Within r²SCAN, Sr2ZnCdO2S2 [Cm] is found to have a formation energy of -1.97 eV per atom.